DFT results

* CaYIr (space group F-43m): PBEsol enthalpy of formation -0.4 eV per atom
* Rb2InGaAs2O (space group Cm): optB88-vdW enthalpy of formation -0.9 eV per atom
* Zr4ZnInC2 (space group P-6m2): r2SCAN+D3(BJ) enthalpy of formation -0.7 eV per atom
* HfTa5Mo4 (space group P4/mmm): r²SCAN enthalpy of formation -0.1 eV per atom
* Ca2Al3Se6 (space group C2/m): r2SCAN+D3(BJ)-ATM enthalpy of formation -1.3 eV per atom
* Ti4C3O (space group R-3m): MACE-MPA-0 (machine-learned potential) enthalpy of formation -1.4 eV per atom
* Mo2Re2S5Te2Se (space group Pm): HSE06+D3(BJ) enthalpy of formation -0.6 eV per atom
* InGa5Se5S (space group Cm): PET-OMAD-S+D3(BJ) (machine-learned potential) enthalpy of formation -0.5 eV per atom
* Zn3TlInSe6 (space group R3): WC enthalpy of formation -0.5 eV per atom
* Mg2Hg2PbGe3As8 (space group C2): PBEsol enthalpy of formation -0.1 eV per atom
* SrZnGa (space group P63/mmc): PBEsol (remark: doubtful: it relaxed to a cell whose proportions differ from the given one's by over 8%) enthalpy of formation -0.4 eV per atom
* SrMg4Ga2 (space group Cmmm): PBEsol enthalpy of formation -0.2 eV per atom
* NbV2Ga2 (space group C2/m): r2SCAN-L (remark: doubtful: it includes the strain energy of another functional's geometry) enthalpy of formation -0.2 eV per atom
* In5Te2SeS2 (space group R-3m): rev-vdW-DF2 (remark: doubtful: it includes the strain energy of another functional's geometry) enthalpy of formation -0.4 eV per atom
* Mg4RhPd2Au (space group R-3m): r²SCAN enthalpy of formation -0.6 eV per atom
* TaNb2VN4 (space group P3m1): optPBE-vdW (remark: doubtful: it includes the strain energy of another functional's geometry) enthalpy of formation -1.2 eV per atom